Within PBEsol, PbFe2TiO6 (R3) (+0.5% biaxial strain in the (0001) plane) is found to have a largest spin moment on one atom of 3.640 μB, an energy relative to the unstrained cell of 0.370 meV/atom and a mean in-plane stress, positive in tension of 1.436 GPa.